Crystal; Space group; Case; Theory; Remark; γ_surf [J m⁻²]
intermetallic WCuAl; P3_112, #151; (11-20) slab, 8.8 Å thick film; HISS; doubtful: it includes the strain energy of another functional's geometry; 2.27
intermetallic Ca2ScPd3; P4/mmm, #123; (1 0 1) slab, 9.6 Å thick film; HSE06 hybrid DFT; doubtful: it includes the strain energy of another functional's geometry; 1.16